Simulation summary

RaBa₁₂O₂₀ [I4/mmm, no. 139] | DFT (r2SCAN) | volume: 18.5 Å³ per atom
VAuO₄ [C2/c, no. 15] | r2SCAN+U | volume: 15.4 Å³ per atom
Ni₂SiP₅ [C2/m, no. 12] | DFT (r2SCAN) | volume: 14.9 Å³ per atom
NbSiP [Pnma] | DFT (r2SCAN) | volume: 15.1 Å³ per atom
K3BiS4 [I-43m] | r2SCAN+rVV10 | volume: 28.2 Å³ per atom
ordered Mg₀.₅Zn₀.₅GaAlTeSe₃ [Cmm2, no. 35] | r2SCAN+rVV10 | volume: 25.8 Å³ per atom
Pb₂InCu [Ccce, no. 68] | DFT (r2SCAN) | volume: 25.0 Å³ per atom
Rh2GaAs [Pmn21] | r2SCAN+rVV10 | volume: 14.9 Å³ per atom
Al₂FrSbTe₂ [P-4m2, no. 115] | r2SCAN+D4 | volume: 34.8 Å³ per atom
AgGe₂₀O₃₆ [P-1, no. 2] | DFT (r2SCAN) | volume: 10.4 Å³ per atom
Sn₂RaO₅ [Cmce, no. 64] | hybrid DFT (HSE06) | volume: 15.0 Å³ per atom
In₃TeSe₂ [P6₃cm, no. 185] | r2SCAN+rVV10 | volume: 31.6 Å³ per atom
VScMgO₄ [P4₁22, no. 91] | DFT (r2SCAN) | volume: 11.2 Å³ per atom
chalcopyrite magnesium germanium diarsenide | hybrid DFT (HSE06) | volume: 24.7 Å³ per atom
ScLiS₂ [R-3m, no. 166] | r2SCAN+rVV10 | volume: 17.7 Å³ per atom
Zn₂CuNi [Fm-3m, no. 225] | DFT (r2SCAN) | volume: 12.0 Å³ per atom